First-principles data

Formula & Space group & System & Theory & Remark & Magnetization M [μB per atom] \\
\hline
titanium vanadium oxide TiVO4 & P-421m, no. 113 & under biaxial strain of +0.5% in the (001) plane & LAK & - & 0.2 \\
LiCr3O8 & Pnnm & -1% uniaxial strain along [001] & r²SCAN & not the ground state & 0.2 \\
manganese monosulfide & I-4m2, no. 119 & under biaxial strain of -1% in the (001) plane & GGA-PBEsol & - & 0.0 \\
potassium nickel niobium oxide K3Ni2Nb3O12 & P31m, no. 157 & - & PBE+U & - & 0.3 \\
GdYN2 & P-6m2 & at 5 GPa & GGA-PBEsol & - & 1.8 \\
Mn-Ni-Pt compound MnNi6Pt & P4/mmm, no. 123 & - & r²SCAN & - & 0.3 \\
Fe-Co-Pd-Cu compound FeCoPdCu & Pmmm, no. 47 & under biaxial strain of +3% in the (001) plane & BLYP & - & 1.2 \\
Ti-Ta-Nb-Co compound TiTaNb2Co8 & P3m1, no. 156 & - & GGA-PBEsol & doubtful & 0.3 \\